DFT results

crystal, system, functional, remark, result
amorphous InGaZnO4 with a low mass density of 5.24 g cm⁻³, "O atom (bonded to 2 Ga and 1 Zn at 1.83 to 1.94 Å), sample 4, generated by quenching, no defect introduced", r²SCAN with semicore states, such values missed their lab check; a learned potential made the glass, C_Q (e²qQ/h) of ¹⁷O 4.90 MHz
amorphous In-Ga-Zn oxide (In:Ga:Zn = 2:1:1), "O atom (bonded to 1 In and 2 Ga; 3.08 Å from the defect) at an O vacancy (charge 0; the missing O was bonded to 1 In, 1 Ga and 2 Zn; nearest metals In at 1.5 Å, Ga at 1.8 Å, Zn at 1.8 Å, Zn at 2.8 Å and Ga at 3.7 Å)", HSE06 on r²SCAN geometries, such values missed their lab check; a learned potential made the glass, C_Q (e²qQ/h) of ¹⁷O 5.83 MHz
amorphous Ga2O3, "O atom (bonded to 3 Ga at 1.89 to 1.95 Å), defect-free, quenched sample 2", r²SCAN, such values missed their lab check; a learned potential made the glass, C_Q (e²qQ/h) of ¹⁷O 5.62 MHz; EFG tensor asymmetry 0.05